DFT results

When the V_Al[0] defect (site 2 of 4) in TiCoAl₄ in Amm2, no. 38 (36-atom supercell, referenced to the pure elements) is calculated with r²SCAN, the ΔE_f is 1.77 eV.

We ran AM05 on the V_La[0] defect in LaRhGa in P6₃/mmc, no. 194 (24-atom supercell, referenced to the pure elements) (remark: doubtful: it includes the strain energy of another functional's geometry) and found that its ΔE_f is 3.90 eV.

We ran HSE06 on the Ga_As[0] defect (site 2 of 4) in Ga₃PAs₂ in Pm, no. 6 (24-atom supercell, referenced to the pure elements) (remark: doubtful: it includes the strain energy of another functional's geometry) and found that its ΔE_f is 2.47 eV.

We ran PBEsol on the Pt_Ca[0] defect in CaYPt₂ in P4/mmm, no. 123 (32-atom supercell, referenced to the pure elements) and found that its ΔE_f is 1.73 eV.

We ran SCAN+rVV10 on the Ir_Ge[0] defect (site 3 of 3) in Ir₅Ge₇ in I4mm, no. 107 (supercell of 36 atoms, under germanium-rich conditions) (remark: doubtful: it includes the strain energy of another functional's geometry) and found that its ΔE_f is 2.82 eV.

When the Vac_I[0] defect in Mg₂VI₆ in P3̄1m, no. 162 (27-atom supercell, referenced to the pure elements) is calculated with r2SCAN+D3(BJ), the ΔE_f is 3.78 eV.

When the V_Cs[0] defect in CsCuS in Cmcm, no. 63 (36-atom supercell, referenced to the pure elements) is calculated with r2SCAN+D4, the ΔE_f is 2.88 eV.

When a neutral Cd vacancy (site 1 of 4) in Cd4Zn3SeTe6 in R3m (42-atom cell, from the pure elements) is calculated with HSE06 (remark: doubtful: it includes the strain energy of another functional's geometry), the ΔE_f is 3.17 eV.

We ran HSE06 on the V_Al[0] defect (site 2 of 5) in Mo₂CoAl₉ in P1, no. 1 (36-atom supercell, referenced to the pure elements) (remark: doubtful: it includes the strain energy of another functional's geometry) and found that its ΔE_f is 1.89 eV.

We ran HSE06 on a neutral F vacancy in SrSnF6 in P312 (24-atom cell, from the pure elements) (remark: doubtful: it includes the strain energy of another functional's geometry) and found that its ΔE_f is 4.96 eV.

We ran r2SCAN-L on the Ir_V[0] defect in Y₂VIr₃ in R3̄m, no. 166 (24-atom supercell, referenced to the pure elements) (remark: doubtful: it includes the strain energy of another functional's geometry) and found that its ΔE_f is 0.61 eV.

We ran PBEsol on the Au_Al[0] defect in MgScAu₄Al₂ in R3̄m, no. 166 (32-atom supercell, referenced to the pure elements) and found that its ΔE_f is 0.17 eV.

When the Al_Zn[0] defect (next to 2 Al and 10 Zn) in Zn₇Al in Fm3̄m, no. 225 (supercell of 32 atoms, under aluminum-rich conditions) is calculated with HSE06 (remark: doubtful: it includes the strain energy of another functional's geometry), the ΔE_f is 0.10 eV.

When the V_Sn[0] defect (site 1 of 2) in Ir₅In₂Sn₅ in I4mm, no. 107 (36-atom supercell, referenced to the pure elements) is calculated with r2SCAN+SOC, the ΔE_f is 3.06 eV.

When the As_Cu[0] defect in CuIn₃As₂Se₂ in P4̄m2, no. 115 (32-atom supercell, referenced to the pure elements) is calculated with PET-OMat-S (machine-learned potential), the ΔE_f is 1.94 eV.

We ran HSE06 on a neutral Y-on-Sc antisite (site 3 of 4) in YSc2GaN4 in R3m (48-atom cell, from the pure elements) and found that its ΔE_f is 0.64 eV.

When a neutral N vacancy (site 5 of 6) in Ga2B5N6As in Cm (42-atom cell, from the pure elements) is calculated with LDA (remark: doubtful: it includes the strain energy of another functional's geometry), the ΔE_f is 3.44 eV.

We ran MACE-MPA-0 (machine-learned potential) on the V_Ga[0] defect in GaTaO₄ (gallium tantalate) in Pnc2, no. 30 (24-atom supercell, referenced to the pure elements) and found that its ΔE_f is 8.96 eV.

We ran MACE-MPA-0 (machine-learned potential) on the Oᵢ[0] defect in Ba₄ScNb₃O₁₂ in Im3̄m, no. 229 (40-atom supercell, referenced to the pure elements) and found that its ΔE_f is -1.02 eV.

We ran BEEF-vdW on the V_Pt[0] defect (5-fold site) in BaPt₂Ga₂ in P4/nmm, no. 129 (30-atom supercell, referenced to the pure elements) (remark: doubtful: it includes the strain energy of another functional's geometry) and found that its ΔE_f is 2.25 eV.

We ran HSE06 on the V_O[0] defect (next to 1 Ca and 3 In) in CaInO₂Cl in C2/m, no. 12 (30-atom supercell, referenced to the pure elements) (remark: doubtful: it includes the strain energy of another functional's geometry) and found that its ΔE_f is 4.20 eV.

We ran PET-MAD-S 1.6 (machine-learned potential) on a neutral Zr-on-Ag antisite in ZrAu6Ag in C2/m (32-atom cell, from the pure elements) and found that its ΔE_f is -1.35 eV.

We ran rVV10 on the V_Te[0] defect (next to 1 Bi and 2 Sb) in Bi₃SbS₂Te₄ in P1, no. 1 (30-atom supercell, referenced to the pure elements) and found that its ΔE_f is 1.35 eV.

We ran r²SCAN on the V_Mg[0] defect (13-fold site) in Mg₆YAg₄ in P6̄m2, no. 187 (33-atom supercell, referenced to the pure elements) (remark: doubtful) and found that its ΔE_f is 1.27 eV.